Calculated properties

| Formula | Space group | Method | Remark | Result |
|---|---|---|---|---|
| CaBi2O4 | C2/m | HSE06 | - | calculated least direct gap 3.16 eV; calculated band gap with spin-orbit coupling 2.85 eV; calculated least direct gap with spin-orbit coupling 3.09 eV |
| K2TlAlF6 | R-3 | HSE06 | - | calculated least direct gap 6.36 eV; calculated band gap with spin-orbit coupling 6.03 eV; calculated least direct gap with spin-orbit coupling 6.09 eV |
| LaMnGeO5 | P-1 | HSE06 | - | calculated least direct gap 3.02 eV |
| C16H10Cu3N7S3 | P1 | HSE06 | - | calculated least direct gap 2.46 eV; calculated band gap with spin-orbit coupling 2.41 eV |
| CaScS2F | P4/nmm | HSE06 | - | calculated least direct gap 1.09 eV; calculated band gap with spin-orbit coupling 1.02 eV |
| PrTbNBr3 | C2/m | HSE06 | 4f levels left out | calculated least direct gap 3.37 eV |
| C16H13BrN2O3 | Cc | HSE06 | - | calculated least direct gap 3.34 eV; calculated band gap with spin-orbit coupling 3.18 eV |
| BaSbF5 | Pbcm | GW (G0W0 from r2SCAN) | - | calculated least direct gap 8.23 eV; quasiparticle weight at valence top 0.82; quasiparticle weight at conduction bottom 0.87; calculated band gap with spin-orbit coupling 7.98 eV; calculated least direct gap with spin-orbit coupling 8.19 eV |
| GaTi2V2Se8 | Imm2 | r2SCAN | - | calculated least direct gap 0.34 eV |
| Gd2O2(SeO4) | I-42m | HSE06 | - | calculated least direct gap 5.76 eV |
| C10H17NO3 | P21 | r2SCAN+rVV10 | - | calculated least direct gap 5.24 eV |
| BaYCl5 | C2/c | r2SCAN+rVV10 | - | calculated least direct gap 4.69 eV |